At the PET-OMat-S (machine-learned potential) level, monoclinic ordered HgSe0.25S0.25Te0.5 in Pm, No. 6 shows an energy of mixing ΔE_mix (reference states: Hg2SeTe and Hg2STe, both in space group P3m1) of -0.379 meV per atom.